Within LAK on r2SCAN geometries, an O atom (bonded to 2 In and 1 Zn; 3.42 Å from the defect) at interstitial H (charge -1; as H on metal; nearest metals Zn at 1.8 Å, In at 2.0 Å, Ga at 2.8 Å, Ga at 3.1 Å and In at 3.2 Å) in InGaZnO4 with an amorphous structure (remark: such values missed their lab check; a learned potential made the glass; usually not the lowest form at this charge) is found to have an electric quadrupole coupling constant C_Q of the O-17 nucleus of 2.78 MHz.